DFT results

We ran TASK on r2SCAN+rVV10 geometries on a shorted capacitor of wurtzite Al0.67Sc0.33N (0001) on Pt(111) and under Ti-ended TiN(111) (8 cation planes thick, ordered alloy with zigzag chains of the rarer cation, fcc Pt and rock-salt TiN strained to fit the film, abrupt single-domain model) (remark: not checked against measurements; the top electrode is strained by up to 5.6%; such voltages were far off in lab checks, mostly with the wrong sign) and found that its built-in voltage (top electron barrier minus bottom, at zero displacement field) is -0.97 V.